Calculated properties

| crystal | symmetry | case | functional | volume [Å³/atom] |
|---|---|---|---|---|
| ordered AlP$_{0.5}$As$_{0.5}$ | R3m | under biaxial strain of -0.8% in the (10$\bar{1}$0) plane | DFT (PBEsol) | 21.4 |